Simulation summary

When La2Bi2O7 (P21) is calculated with r2SCAN meta-GGA, the DOS effective mass md* of the conduction band is 1.6 m0, the effective density of states in the conduction band at room temperature is 5.2e+19 cm^-3, the splitting between the lowest and second-lowest conduction bands is 0.07 eV, the valence-band hole effective mass is 14 m0, the effective hole mass for density of states calculations is 9.7 m0 and the valence-band effective DOS at room temperature is 7.6e+20 cm^-3.
We ran r2SCAN+rVV10 on HPaS2 (R3m, rhombohedral) and found that its DOS effective mass md* of the conduction band is 11 m0, its effective density of states in the conduction band at room temperature is 9.6e+20 cm^-3, its splitting between the lowest and second-lowest conduction bands is 0.27 eV, its valence-band hole effective mass is 1.3 m0, its effective hole mass for density of states calculations is 5.2 m0 and its valence-band effective DOS at room temperature is 3e+20 cm^-3.
When F8H2PbSi (C2/m, monoclinic) is calculated with r2SCAN+rVV10, the DOS effective mass md* of the conduction band is 3.0 m0, the effective density of states in the conduction band at room temperature is 1.3e+20 cm^-3, the splitting between the lowest and second-lowest conduction bands is 1.81 eV, the valence-band hole effective mass is 1.3 m0, the effective hole mass for density of states calculations is 5.6 m0 and the valence-band effective DOS at room temperature is 3.4e+20 cm^-3.
When BiEuO9W2 (Pnma, orthorhombic) is calculated with r2SCAN meta-GGA, the DOS effective mass md* of the conduction band is 15 m0, the effective density of states in the conduction band at room temperature is 1.5e+21 cm^-3, the E(next same-spin CB) − E(lowest CB) is 0.00 eV, the separation between the spin-up and spin-down conduction band minima is 3.02 eV, the valence-band hole effective mass is 4.7 m0 and the effective hole mass for density of states calculations is 6.7 m0.
When GeLi2Se3 (Cc, monoclinic) is calculated with r2SCAN meta-GGA, the DOS effective mass md* of the conduction band is 0.79 m0, the effective density of states in the conduction band at room temperature is 1.8e+19 cm^-3, the splitting between the lowest and second-lowest conduction bands is 0.59 eV, the valence-band hole effective mass is 0.93 m0, the effective hole mass for density of states calculations is 1.5 m0 and the valence-band effective DOS at room temperature is 4.7e+19 cm^-3.
When CsMgPmTe3 (P2_1/m, monoclinic) is calculated with r2SCAN+rVV10, the DOS effective mass md* of the conduction band is 0.86 m0, the effective density of states in the conduction band at room temperature is 2e+19 cm^-3, the splitting between the lowest and second-lowest conduction bands is 0.40 eV, the valence-band hole effective mass is 0.91 m0, the effective hole mass for density of states calculations is 1.8 m0 and the valence-band effective DOS at room temperature is 6.1e+19 cm^-3.
When Ag2S3Si (P2_1/c, monoclinic) is calculated with r2SCAN meta-GGA, the DOS effective mass md* of the conduction band is 0.27 m0, the effective density of states in the conduction band at room temperature is 3.6e+18 cm^-3, the splitting between the lowest and second-lowest conduction bands is 0.96 eV, the valence-band hole effective mass is 2.0 m0, the effective hole mass for density of states calculations is 3.3 m0 and the valence-band effective DOS at room temperature is 1.5e+20 cm^-3.
When RbAg2VS4 (Ama2) is calculated with r2SCAN+rVV10, the DOS effective mass md* of the conduction band is 4.4 m0, the effective density of states in the conduction band at room temperature is 2.3e+20 cm^-3, the splitting between the lowest and second-lowest conduction bands is 0.00 eV, the valence-band hole effective mass is 1.6 m0, the effective hole mass for density of states calculations is 5.0 m0 and the valence-band effective DOS at room temperature is 2.8e+20 cm^-3.
We ran r2SCAN+U on NiO9P3Tl (R3, rhombohedral) and found that its DOS effective mass md* of the conduction band is 10 m0, its effective density of states in the conduction band at room temperature is 8.4e+20 cm^-3, its E(next same-spin CB) − E(lowest CB) is 0.00 eV, its separation between the spin-up and spin-down conduction band minima is 0.75 eV, its valence-band hole effective mass is 6.7 m0 and its effective hole mass for density of states calculations is 11 m0.
We ran r2SCAN meta-GGA on HfLiRhSn (F-43m, cubic) and found that its DOS effective mass md* of the conduction band is 5.5 m0, its effective density of states in the conduction band at room temperature is 3.3e+20 cm^-3, its splitting between the lowest and second-lowest conduction bands is 0.59 eV, its valence-band hole effective mass is 0.65 m0, its effective hole mass for density of states calculations is 4.0 m0 and its valence-band effective DOS at room temperature is 2e+20 cm^-3.
When Cs2Pt(SeO3)2 (C2/m) is calculated with r2SCAN meta-GGA, the DOS effective mass md* of the conduction band is 2.5 m0, the effective density of states in the conduction band at room temperature is 1e+20 cm^-3, the splitting between the lowest and second-lowest conduction bands is 0.91 eV, the valence-band hole effective mass is 9.3 m0, the effective hole mass for density of states calculations is 14 m0 and the valence-band effective DOS at room temperature is 1.4e+21 cm^-3.
We ran r2SCAN+rVV10 on AgRbSe2Zn (Cmme, orthorhombic) and found that its DOS effective mass md* of the conduction band is 0.28 m0, its effective density of states in the conduction band at room temperature is 3.6e+18 cm^-3, its splitting between the lowest and second-lowest conduction bands is 0.78 eV, its valence-band hole effective mass is 0.72 m0, its effective hole mass for density of states calculations is 1.0 m0 and its valence-band effective DOS at room temperature is 2.6e+19 cm^-3.
We ran r2SCAN+U+rVV10 on KTiI3 (P1) and found that its DOS effective mass md* of the conduction band is 9.9 m0, its effective density of states in the conduction band at room temperature is 7.8e+20 cm^-3, its E(next same-spin CB) − E(lowest CB) is 0.26 eV, its separation between the spin-up and spin-down conduction band minima is 0.00 eV, its effective hole mass for density of states calculations is 9.7 m0 and its valence-band effective DOS at room temperature is 7.6e+20 cm^-3.
We ran r2SCAN+rVV10 on Fr5RbH6 (C2/m) and found that its DOS effective mass md* of the conduction band is 0.87 m0, its effective density of states in the conduction band at room temperature is 2e+19 cm^-3, its splitting between the lowest and second-lowest conduction bands is 0.89 eV, its valence-band hole effective mass is 0.70 m0, its effective hole mass for density of states calculations is 1.4 m0 and its valence-band effective DOS at room temperature is 4.2e+19 cm^-3.
We ran r2SCAN meta-GGA on Cu2GdLuO2Te2 (P4mm, tetragonal) and found that its DOS effective mass md* of the conduction band is 3.2 m0, its effective density of states in the conduction band at room temperature is 1.5e+20 cm^-3, its E(next same-spin CB) − E(lowest CB) is 0.02 eV, its valence-band hole effective mass is 0.51 m0, its effective hole mass for density of states calculations is 3.5 m0 and its valence-band effective DOS at room temperature is 1.6e+20 cm^-3.
We ran r2SCAN+rVV10 on ErRb3Sc2Se6 (C2/m, monoclinic) and found that its DOS effective mass md* of the conduction band is 1.6 m0, its effective density of states in the conduction band at room temperature is 5.2e+19 cm^-3, its splitting between the lowest and second-lowest conduction bands is 0.23 eV, its valence-band hole effective mass is 0.65 m0, its effective hole mass for density of states calculations is 1.3 m0 and its valence-band effective DOS at room temperature is 3.9e+19 cm^-3.
We ran r2SCAN+rVV10 on C17H8Br2F4O2 (P-1) and found that its DOS effective mass md* of the conduction band is 3.9 m0, its effective density of states in the conduction band at room temperature is 2e+20 cm^-3, its splitting between the lowest and second-lowest conduction bands is 0.02 eV, its valence-band hole effective mass is 7.7 m0, its effective hole mass for density of states calculations is 6.0 m0 and its valence-band effective DOS at room temperature is 3.7e+20 cm^-3.
When C22H22N6O4 (P-1) is calculated with r2SCAN+rVV10, the DOS effective mass md* of the conduction band is 7.3 m0, the effective density of states in the conduction band at room temperature is 5e+20 cm^-3, the splitting between the lowest and second-lowest conduction bands is 0.01 eV, the valence-band hole effective mass is 17 m0, the effective hole mass for density of states calculations is 12 m0 and the valence-band effective DOS at room temperature is 1.1e+21 cm^-3.
When BeCaF4 (I4_1/a, tetragonal) is calculated with r2SCAN meta-GGA, the DOS effective mass md* of the conduction band is 0.57 m0, the effective density of states in the conduction band at room temperature is 1.1e+19 cm^-3, the splitting between the lowest and second-lowest conduction bands is 0.62 eV, the valence-band hole effective mass is 9.8 m0, the effective hole mass for density of states calculations is 18 m0 and the valence-band effective DOS at room temperature is 2e+21 cm^-3.
We ran r2SCAN+U+rVV10 on KCo2RhCl8 (R-3) and found that its DOS effective mass md* of the conduction band is 12 m0, its effective density of states in the conduction band at room temperature is 1e+21 cm^-3, its E(next same-spin CB) − E(lowest CB) is 0.00 eV, its separation between the spin-up and spin-down conduction band minima is 0.12 eV, its valence-band hole effective mass is 4.6 m0 and its effective hole mass for density of states calculations is 9.7 m0.
We ran r2SCAN+rVV10 on C9H14N2O2S2 (P-1) and found that its DOS effective mass md* of the conduction band is 3.8 m0, its effective density of states in the conduction band at room temperature is 1.9e+20 cm^-3, its splitting between the lowest and second-lowest conduction bands is 0.25 eV, its effective hole mass for density of states calculations is 15 m0, its valence-band effective DOS at room temperature is 1.4e+21 cm^-3 and its VB1–VB2 splitting is 0.05 eV.
When Br6HgIn2Zr (R3, rhombohedral) is calculated with r2SCAN+rVV10, the DOS effective mass md* of the conduction band is 12 m0, the effective density of states in the conduction band at room temperature is 1.1e+21 cm^-3, the splitting between the lowest and second-lowest conduction bands is 0.00 eV, the valence-band hole effective mass is 3.2 m0, the effective hole mass for density of states calculations is 3.9 m0 and the valence-band effective DOS at room temperature is 2e+20 cm^-3.
We ran r2SCAN+U on TlSrCrF6 (Imma) and found that its DOS effective mass md* of the conduction band is 3.0 m0, its effective density of states in the conduction band at room temperature is 1.3e+20 cm^-3, its E(next same-spin CB) − E(lowest CB) is 0.85 eV, its separation between the spin-up and spin-down conduction band minima is 1.29 eV, its valence-band hole effective mass is 4.3 m0 and its effective hole mass for density of states calculations is 2.4 m0.
We ran r2SCAN+rVV10 on NaAg2Br2Cl (Cmc21) and found that its DOS effective mass md* of the conduction band is 0.34 m0, its effective density of states in the conduction band at room temperature is 5e+18 cm^-3, its splitting between the lowest and second-lowest conduction bands is 1.92 eV, its valence-band hole effective mass is 2.9 m0, its effective hole mass for density of states calculations is 4.8 m0 and its valence-band effective DOS at room temperature is 2.6e+20 cm^-3.
When FeIn2Te4 (I-42m, tetragonal) is calculated with r2SCAN+rVV10, the DOS effective mass md* of the conduction band is 0.35 m0, the effective density of states in the conduction band at room temperature is 5.2e+18 cm^-3, the E(next same-spin CB) − E(lowest CB) is 0.58 eV, the valence-band hole effective mass is 2.9 m0, the effective hole mass for density of states calculations is 4.1 m0 and the valence-band effective DOS at room temperature is 2.1e+20 cm^-3.
We ran r2SCAN+rVV10 on Cl8K2Pu3 (C2/m, monoclinic) and found that its DOS effective mass md* of the conduction band is 4.0 m0, its effective density of states in the conduction band at room temperature is 2e+20 cm^-3, its E(next same-spin CB) − E(lowest CB) is 0.07 eV, its separation between the spin-up and spin-down conduction band minima is 0.88 eV, its valence-band hole effective mass is 3.5 m0 and its effective hole mass for density of states calculations is 3.3 m0.
We ran r2SCAN+rVV10 on KFeSeS (C2) and found that its DOS effective mass md* of the conduction band is 4.2 m0, its effective density of states in the conduction band at room temperature is 2.1e+20 cm^-3, its E(next same-spin CB) − E(lowest CB) is 0.02 eV, its separation between the spin-up and spin-down conduction band minima is 0.01 eV, its valence-band hole effective mass is 1.2 m0 and its effective hole mass for density of states calculations is 2.0 m0.
We ran r2SCAN+rVV10 on Cs4GeP4S12 (C2/c, monoclinic) and found that its DOS effective mass md* of the conduction band is 2.5 m0, its effective density of states in the conduction band at room temperature is 1e+20 cm^-3, its splitting between the lowest and second-lowest conduction bands is 0.00 eV, its valence-band hole effective mass is 15 m0, its effective hole mass for density of states calculations is 10 m0 and its valence-band effective DOS at room temperature is 8.3e+20 cm^-3.
When CuLuOS (P4/nmm, tetragonal) is calculated with r2SCAN meta-GGA, the DOS effective mass md* of the conduction band is 0.32 m0, the effective density of states in the conduction band at room temperature is 4.4e+18 cm^-3, the splitting between the lowest and second-lowest conduction bands is 0.64 eV, the valence-band hole effective mass is 1.2 m0, the effective hole mass for density of states calculations is 3.2 m0 and the valence-band effective DOS at room temperature is 1.4e+20 cm^-3.
We ran r2SCAN+rVV10 on C26H36N4O6 (P-1) and found that its DOS effective mass md* of the conduction band is 5.3 m0, its effective density of states in the conduction band at room temperature is 3.1e+20 cm^-3, its splitting between the lowest and second-lowest conduction bands is 0.15 eV, its valence-band hole effective mass is 21 m0, its effective hole mass for density of states calculations is 12 m0 and its valence-band effective DOS at room temperature is 1.1e+21 cm^-3.
We ran r2SCAN+U+rVV10 on RbMnGeBr5 (C2/c) and found that its DOS effective mass md* of the conduction band is 1.5 m0, its effective density of states in the conduction band at room temperature is 4.4e+19 cm^-3, its E(next same-spin CB) − E(lowest CB) is 0.11 eV, its valence-band hole effective mass is 0.80 m0, its effective hole mass for density of states calculations is 1.7 m0 and its valence-band effective DOS at room temperature is 5.7e+19 cm^-3.
We ran r2SCAN meta-GGA on CF5La3 (C2/c, monoclinic) and found that its DOS effective mass md* of the conduction band is 4.2 m0, its effective density of states in the conduction band at room temperature is 2.2e+20 cm^-3, its splitting between the lowest and second-lowest conduction bands is 0.02 eV, its valence-band hole effective mass is 9.6 m0, its effective hole mass for density of states calculations is 6.7 m0 and its valence-band effective DOS at room temperature is 4.3e+20 cm^-3.